* Sr2Ca2Mg2P2BiSb (space group Cm): rMS-RPBEl calculated direct gap Eg,dir 1.021 eV
* SnPt₃S₈ (space group C2/m): rVV10 wavenumber of the lowest-lying optical phonon at the Brillouin zone centre (negative if imaginary) 32.58 cm-1